DFT results

PBE+D3(BJ) gives SnCdTe2 (P-6m2) (on the lattice of SnZnTe2) a calculated energy gap of 0.00 eV. GW (G₀W₀@PBE) gives KNaH₂O₂ (Pm, monoclinic) (in the unit cell of RbNaH₂O₂) a calculated energy gap of 5.39 eV. GW (G₀W₀@LDA) predicts that KNbO3 (Amm2) has a calculated energy gap of 3.74 eV. PBEsol predicts that Zr₃Mo₂Si₃ (P6₃/mcm, hexagonal) has a formation enthalpy of -0.79 eV per atom.